DFT results

Within HSE, Ba3HfZr2O9 (space group P-3m1) is found to have a calculated minimum direct band gap of 5.083 eV.
Within r²SCAN, CrNiF6 (space group R-3) (remark: without LO-TO splitting) is found to have a highest-frequency Γ mode without LO–TO splitting of 579 cm^-1.